Formula  System  Theory  Result
4H-SiC  Cl-O pair (Cl_C–O_i), 4H polytype, quasi-cubic carbon site, 0 charge state, spin-1/2, approximately Cs symmetry  PBEsol on HSE06 geometries  net spin on all the C atoms 0.31 electrons; net spin on all the Cl atoms 0.02 electrons; net spin on all the O atoms 0.00 electrons; net spin on all the Si atoms 0.67 electrons
c-Si  Sb-C pair (Sb_Si–C_i), net charge +2, electron spin 1/2, roughly Cs local symmetry  hybrid DFT (HSE06)  net spin on all the C atoms 0.55 electrons; net spin on all the Sb atoms 0.00 electrons; net spin on all the Si atoms 0.45 electrons